{"formula": "Mn₂CoZn", "sg": "P4mm", "xc": "PET-OMat-S (machine-learned potential)", "remark": "without LO-TO splitting", "maximum zone-center phonon frequency (no LO-TO splitting) [cm-1]": 242}
{"formula": "SrCaNI", "sg": "P3̄m1", "xc": "PBEsol", "remark": "without LO-TO splitting", "maximum zone-center phonon frequency (no LO-TO splitting) [cm-1]": 439}